* HfIn2, (010) film, about 14 Å thick, with Cd for the outermost In: DFT-r2SCAN electron work function 4.20 eV